Computed values

InAlO3 (R3c) | DFT (PBEsol) | frequency of the lowest Γ-point optical mode (negative values denote imaginary frequencies) 145.8 cm-1
Fe3PtNi2 (C2/m) | EAM (force field) | frequency of the lowest Γ-point optical mode (negative values denote imaginary frequencies) 113.6 cm-1
InGaAlN3 (Cm) | PET-OMat-S (machine-learned potential) | frequency of the lowest Γ-point optical mode (negative values denote imaginary frequencies) 138.8 cm-1
Mn2FeGe (Ama2) | PET-OMat-S (machine-learned potential) | frequency of the lowest Γ-point optical mode (negative values denote imaginary frequencies) 123.3 cm-1
Au3CuSn4 (C2/m) | PET-OMAD-S (machine-learned potential) | frequency of the lowest Γ-point optical mode (negative values denote imaginary frequencies) 39.24 cm-1
In3P2Sb (P3m1) | PET-OMAD-S (machine-learned potential) | frequency of the lowest Γ-point optical mode (negative values denote imaginary frequencies) 38.46 cm-1
IrPd2NiGe2 (P-4m2) | SevenNet-0 (machine-learned potential) | frequency of the lowest Γ-point optical mode (negative values denote imaginary frequencies) 41.22 cm-1
PdNi2 (P-3m1) | MACE-MPA-0 (machine-learned potential) | frequency of the lowest Γ-point optical mode (negative values denote imaginary frequencies) 97.18 cm-1
CaMgGe (F-43m) | PET-OMat-S (machine-learned potential) | frequency of the lowest Γ-point optical mode (negative values denote imaginary frequencies) 193.8 cm-1
MnCoSeTe (P3m1) | MACE-MPA-0 (machine-learned potential) | frequency of the lowest Γ-point optical mode (negative values denote imaginary frequencies) 103.3 cm-1
KNa2Cl3 (Immm) | PET-OMat-S (machine-learned potential) | frequency of the lowest Γ-point optical mode (negative values denote imaginary frequencies) 61.84 cm-1
TiNiGe2 (Pmn21) | MACE-MPA-0 (machine-learned potential) | frequency of the lowest Γ-point optical mode (negative values denote imaginary frequencies) 49.98 cm-1